Computed values

Task: estimate the ωB97X-D3(BJ) result for the gas-phase formation of PtH4F2 and AlH2F from PtH3F3 and AlH3 via ligand exchange.
Answer: length of the reacting Al–H bond in the second reactant 1.59 Å, Mayer bond index for the Al-H bond that reacts in the second reactant 0.95 and q_Hirshfeld(Al) in reactant 2 0.49 e

Task: estimate the ωB97X-D3(BJ) result for the transition state of the gas-phase ligand exchange SiH2I2 + AlI3 → SiHI3 + AlHI2 (singlet path).
Answer: r(Al–H) for the bond being formed 1.62 Å and Mayer bond order of the forming Al-H bond 0.60

Task: estimate the ωB97X-D3(BJ) result for the gas-phase ligand exchange RuH(O)F3 + AlH3 → RuH2(O)F2 + AlH2F.
Answer: length of the reacting Al–H bond in the second reactant 1.59 Å, Mayer bond index for the Al-H bond that reacts in the second reactant 0.95 and q_Hirshfeld(Al) in reactant 2 0.49 e